We ran rev-vdW-DF2 on Sc(Me-amd)3 adsorbed on Al/Sc-terminated Al3Sc(111) precovered with 2.5 CH3CH(CH2)CH3 per nm² (2.03 nm² cell, Me-amd: N,N'-dimethylacetamidinate) and found that its largest Sc-C bond length inside the adsorbate is 2.62 Å and its length of the longest C-C bond within the adsorbed species is 1.51 Å.
We ran PBEsol on HSE06 geometries on the (Ga<sub>Al</sub>–B<sub>Al</sub>) defect complex in wurtzite AlN (charge +1, spin 1/2, about C1 symmetry, nucleus: Al with 4 N at 1.87 to 1.90 Å, 1.9 Å from the atom with the most spin) (remark: the isotropic part lacks core polarization) and found that its isotropic component of the aluminum-27 hyperfine interaction is -20.9 MHz and its axial part b of the aluminum-27 hyperfine interaction (A∥ = A<sub>iso</sub> + 2b) is 1.14 MHz.